Calculated properties

Task: estimate the PET-OMat-S (machine-learned potential) result for tetragonal CoMnCa₂O₆ (space group P4/mmm).
Answer: bulk modulus 130 GPa

Q: What does r²SCAN+rVV10 give for monoclinic SbAlP₂ (space group Cm)?
A: The formation energy is -0.16 eV/atom.

Q: What does LDA give for monoclinic PdFeOSe (space group Pm)?
A: The formation energy is -0.56 eV/atom.

Task: estimate the PBE result for tetragonal AgScRb₂Cl₆ (space group P4/mmm) (ε = +3% along [110], all other strain components zero).
Answer: theoretical band gap 1.83 eV